DFT results

- (110)-oriented luzonite-type In0.25Ga0.75N surface, InGaN2-terminated, with N beneath, from the bulk band edges: r²SCAN ionization energy 5.48 eV